RPBE//r²SCAN+rVV10 gives initially adsorbate-free anatase TiO₂(101) with 7.8 × 10¹⁴ O atoms/cm² replaced, 2 Cl for each O (cell area 1.16 nm²) (remark: a rebuilt layer, which a real surface needn't reach) a shift of the vacuum level from the unmodified surface, relative to the potential deep in the slab of 1.42 eV.
PBEsol gives CoSi₂ (No. 225) (fluorite lattice, pulled along [100], free to deform laterally and in shear) a true tensile stress σ at ε = 1% of 1.37 GPa, a true tensile stress σ at ε = 2.5% of 3.18 GPa, a true tensile stress σ at ε = 5% of 5.94 GPa, a true tensile stress σ at ε = 7.5% of 8.59 GPa, a true tensile stress σ at ε = 10% of 11.0 GPa and a true tensile stress σ at ε = 12.5% of 13.3 GPa.
DLPNO-CCSD(T)/CBS//B3LYP-D4 plus ωB97M-V/SMD solvation predicts that the aqueous cleavage of the B-O bond of [B(OH)F2-OSiH3]⁻ (a cluster model of borosilicate glass) by HF2⁻ (3 further explicit waters, etchant at 1 mol/L, dissociative path) (remark: this method missed its lab check; continuum solvation is poor at so high a charge) has a reactant-complex free energy at 25 °C, referenced to the free reactants of 24.6 kJ/mol, a relative Gibbs free energy of the intermediate at 25 °C (bond broken and not replaced, separated reactants = 0) of 87.7 kJ/mol and a Gibbs energy ΔG of the post-reactive complex relative to the reactants at infinite separation (25 °C) of 10.1 kJ/mol.
CCSD(T)//ωB97X-D3(BJ) gives the gas-phase dissociative ionization e⁻ + AsH(iPr) → As(iPr)⁺ + H + 2 e⁻ (remark: not checked against measurements) a minimum energy thermochemically required for the reaction at 0 K of 10.91 eV.
HSE06 (partly with r²SCAN force constants) + T-matrix gives Zr on Al's site in α-Al2O3 (R-3c) (charge +1) (remark: not checked against measurements; the defect's scattering is probably a little low; a weak resonance can come from the cell's size) a resonance frequency for phonon scattering of 4.3 THz.
transition-state theory on RPBE with PBEsol's prefactor gives a single Rh adatom at a B-type step on Rh(111) with Sn in every other edge site (remark: the same calculation in r2SCAN+rVV10 missed its lab check on barriers; the adatom is metastable, as it's lower once it enters or rearranges the surface; the added element's arrangement is assumed; the prefactor is assumed, and may be tenfold off) a step-edge exchange rate per path for adatom descent at 25 °C of 6e+10 s⁻¹.
ωB97M-V//ωB97X-D3(BJ) predicts that the gas-phase dissociative electron attachment e⁻ + MgClBr → MgBr⁻ + Cl (remark: not checked against measurements) has a minimum energy thermochemically required for the reaction at 0 K of 3.07 eV.
r²SCAN with half a core hole gives the O atom (of those within 4 Å) whose 1s level changes most at an O vacancy (charge 0) in amorphous oxide of In and Zn in the atomic ratio 1:3 (remark: such values missed their lab check; a learned potential made the glass; most sites may ionize in a larger cell; some sites aren't minima in HSE06; some sites include a lasting rearrangement of the glass) a centre of gravity of the oxygen K-edge absorption spectrum in the range 528–548 eV (broadened by 1 eV, calibrated to the experimental ZnO peak), mean for the 8 sites with 1 In and 3 Zn nearest neighbours of 538.52 eV, an intensity-weighted mean energy of O K-edge absorption in the 528–548 eV range, averaged over the 3 sites where the absorber bonds to 4 Zn, with spectra broadened by 1 eV and calibrated to the measured peak of ZnO of 538.66 eV, an O K-edge onset shift relative to the same atom without the defect, averaged over 16 sites of -0.42 eV, a lowest value over 16 sites of the oxygen K-edge X-ray absorption onset shift, referenced to the same atom without the defect of -1.02 eV, a chemical shift of the O K absorption edge onset relative to the same atom with no defect (top of the range over 16 sites) of -0.05 eV and a spread (1 s.d.) of the X-ray absorption onset shift at the oxygen K edge among 16 sites of 0.26 eV.
r²SCAN gives an O atom (bonded to 3 In and 1 Zn; 3.18 Å from the defect) at interstitial H (charge -1; as H on metal; nearest metals Zn at 1.6 Å, Zn at 1.9 Å, Zn at 2.1 Å, Zn at 2.3 Å and Zn at 3.0 Å) in a-In–Ga–Zn–O with cation ratio In:Ga:Zn = 2:1:3 (remark: not checked against measurements; a learned potential made the glass; usually not the lowest form at this charge; without the cell's charged background, about 0.2 eV higher per unit of positive charge; with the core hole its sign may differ) an initial-state contribution to the O 1s binding energy shift from the average over O atoms in the defect-free film of -0.31 eV and an initial-state O 1s core-level binding energy shift relative to the same atom in the defect-free structure of -0.28 eV.
PBE0-D3(BJ)//ωB97X-D3(BJ) predicts that the gas-phase dissociative electron attachment e⁻ + Ni(MeCp) → Ni⁻ + MeCp (remark: not checked against measurements) has a minimum energy thermochemically required for the reaction at 0 K of 1.54 eV.
HSE06 on r²SCAN+rVV10 geometries gives the tetragonal polymorph of ZrO₂ (P42/nmc) with 12.5% of its cation sites taken by Gd and 12.5% by Nb (zero stress, one Zr₂₄Gd₄Nb₄O₆₄ special quasirandom structure (SQS)) (remark: not checked against measurements; 4f levels left out) an E_HOMO − E_HOMO(polar Pca2_1 phase), anion-aligned of -0.11 eV and a conduction band minimum relative to that of the polar Pca21 phase (aligned at the anions) of 0.13 eV.
PBEsol predicts that monoclinic (P21/c) ZrO2 with Al on 3.12% of the cation sites, Sc on 3.12% of the cation sites and compensating vacancies on 1.56% of the O sites (stress-free, one quasi-random Zr30AlScO63 cell) (remark: not checked against measurements) has a smallest pseudocubic lattice constant of 5.129 Å, an intermediate pseudo-cubic cell parameter of 5.193 Å and a longest cell edge in the pseudocubic setting of 5.279 Å.
HISS + transition-state theory with r²SCAN prefactors predicts that O-vacancy defect in an a-In-Ga-O film composition of In:Ga = 1:2 (atomic) (independent structural model 6 with 180 atoms) (remark: a learned potential made the glass; not checked against measurements; the highest saddle's energy is only estimated; corrected for the glass's own relaxation) has a base-10 logarithm of the defect diffusivity in cm²/s at 100 °C in the +2 charge state of -25.1, a base-10 logarithm of the defect diffusivity in cm²/s at 200 °C in the +2 charge state of -19.9, a base-10 logarithm of the defect diffusivity in cm²/s at 300 °C in the +2 charge state of -16.5 and a base-10 logarithm of the defect diffusivity in cm²/s at 400 °C in the +2 charge state of -14.1.
DD-RSH-CAM predicts that B replacing N in wurtzite AlN (remark: this charge state isn't settled) has a nearest-neighbour B–N distance, charge state +4 of 1.47 Å, a boron displacement from the lattice site in the +4 charge state of 1.87 Å, a nearest-neighbour B–N distance, charge state +3 of 1.55 Å, a boron displacement from the lattice site in the +3 charge state of 1.87 Å, a nearest-neighbour B–Al distance, charge state +1 of 2.13 Å and a boron displacement from the lattice site in the +1 charge state of 0.03 Å.
r²SCAN+rVV10 gives indium- and yttrium-codoped wurtzite AlN, with 12.5% and 12.5% of cation sites occupied, respectively (zero stress, one Al₃₆In₆Y₆N₄₈ special quasirandom structure (SQS)) (remark: not checked against measurements) a unit-cell edge length a of 3.243 Å and a lattice constant c of 5.146 Å.
CCSD(T)//ωB97X-D3(BJ) gives the gas-phase dissociative electron attachment e⁻ + InMe2(NSi2H6) → InMe(NSi2H6) + CH3⁻ (remark: not checked against measurements) a minimum energy thermochemically required for the reaction at 0 K of 2.65 eV.
r²SCAN gives substitutional N at the O site in a-InGaZnO with In:Ga:Zn = 3:1:1 (oxygen position formerly bound to one zinc (1.92 Å) and two indium atoms (2.06, 2.08 Å)) (remark: a learned potential made the glass; not checked against measurements, and a related check on crystals missed; a single hole may be bound too weakly; one site in one model) a charge-state transition level (0/+) under the CBM of 0.71 eV, a charge-state transition level (-/0) under the CBM of 0.38 eV, a charge-state transition level (0/+) referenced to the VBM of 0.39 eV and a charge-state transition level (-/0) referenced to the VBM of 0.73 eV.
HSE06 ΔSCF gives a Hf atom (bonded to 7 O at 2.06 to 2.27 Å; 5.8 Å into the amorphous HfO2 from the interface) in a stack of amorphous HfO2 on amorphous Al2O3 (remark: atoms' shifts narrowly missed their lab check; one small model of the interface; the frozen core made Hf's shifts 21% too large in test molecules) a Hf 4f BE shift (reference: mean peak position inside the amorphous HfO₂ film) of 0.11 eV.
DD-PBE0 on HSE06 geometries predicts that a defect pair of a missing Sn atom and a missing O atom in rutile O₂Sn (spin-1/2 center with charge -1 and roughly C1 symmetry) has a spin population summed over all O atoms of 1.01 electrons and a spin population summed over all Sn atoms of -0.01 electrons.
r²SCAN+rVV10 predicts that the reaction EtOH → C2H5O* + H* (by C-H scission, on the surface's metal atoms; EtOH = ethanol) on clean (100) surface of TiN (supercell area of 1.16 nm²) (remark: this method missed its lab check on barriers) has an activation energy E_a referenced to the adsorbed state of 1.76 eV and an E_TS relative to the separated reactants of 0.86 eV.
ωB97X-D3(BJ) predicts that gaseous InH2(iPr)⁻ (doublet, anion of: dihydrido(isopropyl)indium) has an E_ZPE of 2.785 eV.
ωB97M-V//r²SCAN+rVV10 gives NH₂ on OH/H-terminated Ge(100)-(2×1), one of each per dimer, with the OH groups all on one side of the dimer row (coverage 0.78 per nm², reacted: NH3 (with H from the surface, unbound)) (remark: not checked against measurements; other products may be lower) a reaction energy for chemisorption from the gas, with reaction at the surface (negative = exothermic) of -2.25 eV.
scalar-relativistic PBE0 predicts that a pair of neutral Pd and Sb atoms in vacuum (lowest electronic state found, unrestricted calculation) (remark: unlike r2SCAN's) has a N_α − N_β at R = 0.5 Å of 3 and a N_α − N_β at R = 1.2 Å of 1.
r²SCAN on r²SCAN+rVV10 geometries gives a C atom (bonded to 3 H and C; one of 2 alike) of gaseous tricarbonyl(2,3-dimethylbutadiene)ruthenium (Ru(dmbd)(CO)3) (free gas-phase molecule) a net Bader charge of the carbon atom in the ground state of 0.10 e and a Bader charge on C in the core-hole state, including the charge of the hole of -1.12 e.
PBEsol (partly with r²SCAN force constants) + T-matrix and Boltzmann transport predicts that Ga replacing In in zinc-blende InP (electrically neutral, 1x10^20 defects/cc) (remark: the same calculation in r2SCAN missed its lab check) has an avg. phonon-defect relaxation rate 1/τ_def (f = 0.5 THz) of 0.018 ns⁻¹, an avg. phonon-defect relaxation rate 1/τ_def (f = 1 THz) of 0.47 ns⁻¹, an avg. phonon-defect relaxation rate 1/τ_def (f = 1.5 THz) of 5.6 ns⁻¹, an avg. phonon-defect relaxation rate 1/τ_def (f = 2 THz) of 31 ns⁻¹ and an avg. phonon-defect relaxation rate 1/τ_def (f = 3 THz) of 23 ns⁻¹.
HSE06 predicts that Sn replacing In in GaInO₄Zn (No. 160) has a nearest-neighbour Sn–O distance, charge state +1 of 2.09 Å and a tin displacement from the lattice site in the +1 charge state of 0.00 Å.
optB88-vdW//rev-vdW-DF2 gives cyclo-CH₂CH₂CH₂CH₂CH₂CH₂_ads at the W(110) surface (remark: the same calculation in rev-vdW-DF2 missed its lab check on binding energies) a harmonic free energy of adsorption at 10 Pa and 200 °C of 0.35 eV, a harmonic free energy of adsorption at 10 Pa and 300 °C of 0.58 eV and a harmonic free energy of adsorption at 10 Pa and 400 °C of 0.80 eV.
r²SCAN+rVV10 predicts that the (213̄0) 180° domain wall in wurtzite SiC (IDB* structure, kink-kink separation 2.5 cells, kink-mediated wall motion using the existing kinks, ε_biax = +2% (⊥ polar axis)) (remark: not checked against measurements; small changes of the gap are unreliable) has a calculated E_gap (of a single domain, on the supercell's k-mesh) of 2.79 eV, a calculated E_gap (with the walls, on the supercell's k-mesh) of 2.75 eV, an upward shift of the valence band top from its single-domain position of 0.11 eV and a conduction-band edge shift relative to a single domain of 0.06 eV.
PBEsol predicts that Gd-doped wurtzite Al₀.₇₅Sc₀.₂₅N with Gd on 12.5% of cation sites (zero stress, one Al₃₀Sc₁₂Gd₆N₄₈ special quasirandom structure (SQS)) (remark: the same calculation in HSE06 missed its lab check; 4f levels left out) has a calculated E_gap (counting any defect levels) of 2.99 eV.
HSE06-D3(BJ)//r²SCAN+rVV10 predicts that methoxytrimethylsilane adsorbed on amorphous SiO2 with 4.1 OH per nm² (1.45 nm² cell) (remark: not checked against measurements; one patch of a glass that a learned potential made; the slab has a lower form) has an E_ads of the molecule (negative = bound) of -1.13 eV.
PBE0-D3(BJ) on r²SCAN+rVV10 geometries gives the reaction Si-N + NH3 → Si-NH2 + H-N of one molecule with one Si-N bond in amorphous SiBCN network in which 8% of the atoms are hydrogen (simulation cell Si₂₈B₂₄N₅₄C₈H₁₀) (for one representative 1.75 Å Si–N bond, attacked Si coordinated by 4 N, leaving N by 3 Si, at 99° and 125° to the breaking bond) (remark: the same calculation in r2SCAN+rVV10 missed its lab check on reaction energies; the glass is a bond-switching model; this glass's gap and easiest reactions may be those of defects; the attacked bond doesn't fully break; the search may have missed a lower form) a reaction energy ΔE referenced to the isolated molecule and the bare glass, negative if favorable of 3.62 eV.
optB88-vdW//r²SCAN+rVV10 gives the reaction Mo(PhEt)2 → Mo(PhEt)* + PhEt (Mo(PhEt)2 = bis(ethylbenzene)molybdenum) at a full inhibitor layer of acetylacetone (enol) (bound by Hacac + NH2* → C5H7O2* + NH3; 3.4 per nm²) on non-crystalline Si₃N₄ with 4.3 surface NH₂ and 4.3 surface NH per square nanometer (supercell area of 1.16 nm²) (remark: not checked against measurements; from a constrained structure, not a true saddle; its edge-sharing tetrahedra may be unusually reactive; one patch of a glass that a learned potential made; the slab has a lower form) an E_TS relative to the separated reactants of 6.86 eV, an activation energy E_a referenced to the adsorbed state of 7.97 eV and a TS energy on the inhibited surface relative to that on the uninhibited surface, each at its best site of 6.35 eV.